Computed values

## VCo [Cmmm, #65]
LDA results
mean atomic volume: 10.9 Å^3/atom